Calculated properties

1. Rb2MgCoF6 [P4/mmm]: r²SCAN+U density 4.46 g/cm³, energy above competing phases 1 meV/atom